{"formula": "GaIF", "sg": "P-1, No. 2", "xc": "r2SCAN+rVV10 shifted to the HSE06 gap", "direct absorption edge (α = 1 μm⁻¹) [eV]": 3.72, "calculated energy difference ΔE (absorption onset minus band gap) [eV]": 0.59, "direct absorption edge (α = 10 μm⁻¹) [eV]": 4.17, "absorption coefficient at 589 nm from direct transitions [per μm]": 0.00, "ideal PCE at 0.5 μm absorber thickness (direct transitions only) [%]": 0.9}
{"formula": "ScZrFe2Si2C", "sg": "Cm, No. 8", "xc": "r²SCAN", "d_NN(Fe–C) [Å]": 1.76, "d_NN(Fe–Si) [Å]": 2.23, "d_NN(Zr–C) [Å]": 2.43, "d_NN(Sc–C) [Å]": 2.44}
{"formula": "BaSr2Ga2Al3", "sg": "P63/mmc", "xc": "r²SCAN", "shear modulus [GPa]": 31.8, "tensile modulus [GPa]": 76.9, "ν": 0.21, "density [g/cm^3]": 4.23, "bulk modulus [GPa]": 44.0, "elastic anisotropy (universal index)": 0.01}
{"formula": "BaPt2Zn3", "sg": "C2/m, No. 12", "xc": "r²SCAN", "average atomic basin volume of barium from Bader analysis [Å3]": 26.9, "average atomic basin volume of platinum from Bader analysis [Å3]": 26.4, "average atomic basin volume of zinc from Bader analysis [Å3]": 14.4}